Calculated properties

Task: estimate the rev-vdW-DF2 result for I* on Si-terminated tetragonal MoSi2(112) pre-covered with 6.5 I nm⁻² (1.24 nm² of surface per periodic cell) (remark: the surface itself rearranges; the layer rearranges into a higher form than its reference, and a lower one may exist; the layer has a lower arrangement that the search missed).
Answer: shortest I-Si distance (adsorbate I, surface Si) 2.56 Å and shortest I-Mo distance (adsorbate I, surface Mo) 2.93 Å